First-principles data

| Formula | Symmetry | Method | Position of the strongest infrared absorption band [1/cm] | Integrated intensity of the strongest infrared absorption band [km/mol] | Total infrared absorption intensity [km/mol] | Largest ω_LO among the polar modes [1/cm] |
|---|---|---|---|---|---|---|
| CoAs2O6 | P-31m, No. 162 | PBEsol+U | 536 | 2900 | 6082 | 743 |
| Cs2SiS3 | C2/m, No. 12 | r2SCAN+rVV10 and r2SCAN | 491 | 602 | 1615 | 618 |
| CaZnO2 | Pna2_1, No. 33 | DFT (r2SCAN) | 386 | 493 | 2175 | 614 |
| Sr2CaO3 | P-3m1, No. 164 | DFT (r2SCAN) | 231 | 2610 | 3925 | 505 |
| Ba2PdZrO6 | Fm-3m, No. 225 | DFT (r2SCAN) | 514 | 8372 | 14544 | 698 |
| K2AgAs | Cmcm | r2SCAN+rVV10 and r2SCAN | 189 | 99.0 | 418 | 241 |
| CuCd2GaSe4 | I-42m, No. 121 | r2SCAN+rVV10 and r2SCAN | 234 | 382 | 1263 | 250 |
| CsNdTe2 | R-3m, No. 166 | r2SCAN+rVV10 and r2SCAN | 102 | 548 | 663 | 160 |
| ScTaSi2O8 | I-4m2, No. 119 | DFT (r2SCAN) | 869 | 5386 | 12894 | 1120 |
| K2ZrSi3O9 | P63/m | DFT (r2SCAN) | 975 | 3551 | 12370 | 1128 |
| Ag2P2O5F2 | C2/c | r2SCAN+rVV10 and r2SCAN | 1212 | 1692 | 5188 | 1294 |
| UO2(IO3)2 | P21/c | DFT (r2SCAN) | 654 | 1606 | 9857 | 962 |
| ScSb3Te6 | R-3m, No. 166 | r2SCAN+rVV10 and r2SCAN | 79 | 1231 | 5026 | 205 |
| C6H8MnO4S2 | P2_12_12, No. 18 | r2SCAN+rVV10 and HSE06 | 1582 | 2093 | 5310 | 3093 |
| PbIBr | Pnma, No. 62 | r2SCAN+rVV10 and r2SCAN | 43 | 183 | 460 | 145 |
| BaRu2Xe5F22 | Fmmm, No. 69 | r2SCAN and HSE06 | 656 | 997 | 6965 | 691 |
| Ca2VO4Cl | Pbcm, No. 57 | DFT (r2SCAN) | 825 | 1071 | 4826 | 938 |
| In2CrTeO8 | Cmmm, No. 65 | r2SCAN and HSE06 | 511 | 3026 | 11927 | 836 |
| CaAg2V4O12 | P4/nbm, No. 125 | DFT (r2SCAN) | 763 | 9183 | 16572 | 963 |
| Ca2WO5 | C2, No. 5 | DFT (r2SCAN) | 630 | 1528 | 7019 | 864 |
| KHSeO3 | P-1 | DFT (r2SCAN) | 3119 | 2074 | 3874 | 3192 |
| Sr3CoN3 | P6_3/m, No. 176 | r2SCAN+U and HSE06 | 605 | 1915 | 5209 | 655 |
| BaAg2TiS4 | I222, No. 23 | DFT (r2SCAN) | 392 | 1041 | 3176 | 440 |
| anapaite (Ca2Fe(PO4)2·4H2O) | - | r2SCAN+U and HSE06 | 2905 | 7093 | 28144 | 3346 |